Computed values

AlBN₂ in P4̄m2, #115 by PBEsol => lowest zone-centre optic mode frequency (negative when imaginary) 423.5 1/cm, mean electronic dielectric constant ε_∞ 4.859, n_∞ (orientational average) 2.204, birefringence Δn (n_e − n_o) 0.005